DFT results

According to ωB97M-V//ωB97X-D3(BJ), gas-phase negative ion formation via e⁻ + SnF2 → SnF⁻ + F (remark: not checked against measurements) has a 0 K thermochemical threshold energy of 4.16 eV.
According to DFT-PBEsol, the band of the Ge-Si stretch of SiH2 bonded to C and Ge (mixed with the motion of the slab's own bonds; one mode per cell) at the reacting site after the step SiH3CH3(g) → SiH2CH3* + H* (at the two atoms of one dimer (bare Si and bare Ge)) on clean Si(001)-(2×1) surface (2.4 nm² supercell) (remark: the product may have lower forms) has an avg. bond length (stretching bonds) of 2.382 Å.
At the r2SCAN + T-matrix and Boltzmann transport level, a substitutional Sn impurity at the Al site (Sn_{Al}) in AlN (-1 charge state, 1 × 10²⁰ defects per cm³, excluding scattering by free carriers, isotropic average) (remark: this method missed its lab check on dopants that give free carriers) shows a κ_L (300 K, defect mass perturbation only) of 142 W m-1 K-1.
According to PBEsol on r2SCAN+rVV10 geometries, an antipolar Pbca Hf0.5Zr0.5O2 (100) slab in vacuum (6 cation layers) (indices based on a 10.0 × 5.2 × 5.1 Å unit cell, alternating Hf/Zr layers, 2 substitution(s) of 2 F for one O per 27 Å² on each side) (remark: not checked against measurements) has a specific surface energy (mean of both faces, relative to the crystal and free HF and H2O at 0 K) of -0.9 J/m², an excess energy over the bulk monoclinic (P21/c) polymorph and free HF and H2O molecules at 0 K of -212.2 meV per cation, a parent-crystal ΔE vs. bulk monoclinic (P21/c) of 40.9 meV per cation, an E(products) − E(reactants) per O replaced by 2 F when the clean slab reacts with HF and liberates H2O of -2.274 eV and a magnitude of the vacuum-level offset between the two faces of 0.00 eV.
According to RPBE-D3//r2SCAN+rVV10, AlCl3-adsorbed hydroxylated m-HfO2 (-111) surface, 2.3 bridging and 2.3 terminal OH groups/nm² (coverage 0.76 × 10¹⁴ cm⁻², molecular state) (remark: not checked against measurements) has an adsorption energy referenced to half a gas-phase Al2Cl6 molecule of -2.09 eV.
According to rev-vdW-DF2, a bilayer of MoSSe (S-Mo-Se from the bottom) on MoSe2 in AbA BaB stacking (sites lettered from the bottom, anions in capitals, strained to a common lattice) (remark: not checked against measurements; sensitive to the choice of valence shells) has a van der Waals gap (distance between facing atomic planes) of 3.091 Å.
According to DFT (r2SCAN), an O atom (bonded to 1 In and 2 Ga; 3.60 Å from the defect) at interstitial H (charge -1; as H on metal; nearest metals Zn at 1.6 Å, Ga at 1.8 Å, Ga at 2.7 Å, Ga at 3.4 Å and Ga at 3.4 Å) in a-In–Ga–Zn–O with cation ratio In:Ga:Zn = 1:4:1 (remark: not checked against measurements; a learned potential made the glass; usually not the lowest form at this charge; without the cell's charged background, about 0.2 eV higher per unit of positive charge; with the core hole its sign may differ) has an initial-state ΔBE(O 1s) vs. the O mean in the defect-free film of -0.24 eV and an initial-state O 1s core-level shift (CLS) from the same atom's binding energy in the pristine structure of -0.01 eV.
According to ωB97M-V//ωB97X-D3(BJ), the gas-phase dissociation SnMe3(NH2)⁻ → SnMe2(NH2)⁻ + CH3 (remark: not checked against measurements; the ion is at best metastable) has a reaction energy for dissociation at 0 K of 0.64 eV.